First-principles data

Formula; Space group; Case; Method; Remark; Result
Y3Ni2CuAl3; -; (10-10) film, around 12 Å in thickness, indices relative to the ordered structure's axes, outermost Y exchanged for La; HSE12; -; theoretical bandgap 0.00 eV
FeIr3; P4/mmm; point defect W_Fe, 1 in every 8 substituted; vdW-DF; doubtful: it includes the strain energy of another functional's geometry; substitutional energy -1.37 eV
Ag2Au7Cu; Pm; -; HISS; -; volume per atom 17.0 Å^3/atom
Li2TlAlS4; C2; -; DFT (PBEsol); -; theoretical bandgap 2.10 eV